DFT results

## ScCoCuIn in F-43m, neutral antisite Cu on the Sc sublattice (CuSc), 32-atom cell, from the pure elements
BEEF-vdW results
remark: doubtful: it includes the strain energy of another functional's geometry
energy of formation: 1.33 eV

## CrPt in P4/mmm, neutral Cr vacancy, 32-atom cell, Cr-rich
DFT (r2SCAN) results
remark: not the ground state; doubtful: it includes the strain energy of another functional's geometry
energy of formation: -7.06 eV

## Pt₅SnP in P4/mmm, neutral Pt vacancy defect (VPt) (11-fold site), 28-atom cell, from the pure elements
hybrid DFT (HSE06) results
remark: doubtful: it includes the strain energy of another functional's geometry
energy of formation: 0.85 eV

## La₃Ru₂Zn₉ in C2/m, neutral La interstitial (Laᵢ), 28-atom cell, from the pure elements
MACE-MPA-0 (machine-learned potential) results
energy of formation: 1.42 eV

## Ca₃Ag₈Ga in Cm, neutral antisite Ga on the Ca sublattice (GaCa) (next to 12 Ag and 4 Ca), 36-atom cell, from the pure elements
r²SCAN+SOC results
remark: doubtful: it includes the strain energy of another functional's geometry
energy of formation: 0.87 eV

## MgSc₂ZrO in P4/mmm, neutral Zr vacancy defect (VZr), 40-atom cell, from the pure elements
DFT (r2SCAN) results
energy of formation: 1.34 eV

## Ca₂Pd₄Ga₃Sb in P-4m2, neutral antisite Ca on the Pd sublattice (CaPd) (site 1 of 3), 30-atom cell, from the pure elements
PET-OMAD-S (machine-learned potential) results
energy of formation: 1.84 eV

## TeSO₄ in Cc, neutral Li at an interstitial site (Liᵢ), 24-atom cell, from the pure elements
DFT-LDA results
remark: doubtful: it includes the strain energy of another functional's geometry
energy of formation: -1.31 eV

## HfMnIr2Co2Al2 in P-4m2, neutral Co-on-Hf antisite, 32-atom cell, from the pure elements
N12 results
remark: doubtful: it includes the strain energy of another functional's geometry
energy of formation: 2.85 eV

## Ag2CuPO4 in P1, neutral Ag vacancy (5-fold site), 32-atom cell, from the pure elements
DFT (PBEsol) results
energy of formation: -0.02 eV

## Sr₃HfAl₂O₉ in P-3m1, neutral O vacancy defect (VO) (next to 1 Al and 1 Hf), 45-atom cell, from the pure elements
SevenNet-l3i5 (machine-learned potential) results
energy of formation: 0.06 eV

## Pd₁₂Ag₃Cu in P4/mmm, neutral Ag vacancy defect (VAg) (site 2 of 2), 32-atom cell, from the pure elements
r²SCAN+D3(BJ)-ATM results
energy of formation: 1.60 eV

## Ir₃InAl₂ in P4/mmm, neutral Ir vacancy defect (VIr) (8-fold site), 24-atom cell, from the pure elements
hybrid DFT (HSE06) results
remark: doubtful: it includes the strain energy of another functional's geometry
energy of formation: 2.14 eV

## Nb₂WSi₃C₆ in P3m1, neutral Si vacancy defect (VSi) (site 1 of 3), 48-atom cell, from the pure elements
r²SCAN+SOC results
remark: doubtful: it includes the strain energy of another functional's geometry
energy of formation: 5.68 eV

## Y₆Ge₂Se₃S in P-1, neutral Y vacancy defect (VY) (next to 1 Ge, 2 S and 3 Se), 36-atom cell, from the pure elements
hybrid DFT (HSE06) results
remark: doubtful: it includes the strain energy of another functional's geometry
energy of formation: 2.15 eV

## Hf₃MnN in Cmcm, neutral Hf vacancy defect (VHf) (site 1 of 2), 30-atom cell, from the pure elements
DFT-LDA results
remark: doubtful: it includes the strain energy of another functional's geometry
energy of formation: 5.52 eV

## InGa₅Al₂N₈ in P-42m, neutral Al interstitial (Alᵢ), 32-atom cell, from the pure elements
r²SCAN+rVV10 results
energy of formation: 6.35 eV

## UBiTe in P4/nmm, neutral U vacancy, 24-atom cell, from the pure elements
DFT (PBEsol) results
energy of formation: 0.61 eV

## Mg₃Cd₂Zn₃O₈ in P3m1, neutral antisite Zn on the Cd sublattice (ZnCd) (site 1 of 2), 64-atom cell, from the pure elements
MACE-MPA-0 (machine-learned potential) results
energy of formation: -1.02 eV

## Hf₃PdNiSi₃ in Amm2, neutral Hf vacancy defect (VHf) (next to 6 Hf, 4 Ni and 5 Si), 48-atom cell, from the pure elements
r²SCAN+SOC results
remark: doubtful: it includes the strain energy of another functional's geometry
energy of formation: 3.87 eV

## In2GaAl3As6 in P31m, neutral H interstitial, 36-atom cell, from the pure elements
OFR2 results
remark: doubtful: it includes the strain energy of another functional's geometry
energy of formation: 1.80 eV

## Ti5In3 in P63/mcm, neutral Ti vacancy (8-fold site), 32-atom cell, In-rich
PET-OMat-S (machine-learned potential) results
energy of formation: 0.98 eV

## Y₅Co₂Pt in Fmmm, neutral antisite Pt on the Co sublattice (PtCo), 32-atom cell, from the pure elements
hybrid DFT (HSE06) results
remark: doubtful: it includes the strain energy of another functional's geometry
energy of formation: -3.04 eV

## Ba2Au5Ge3 in P-4m2, neutral Au-on-Ge antisite (4-fold site), 30-atom cell, from the pure elements
hybrid DFT (HSE06) results
remark: doubtful: it includes the strain energy of another functional's geometry
energy of formation: -0.30 eV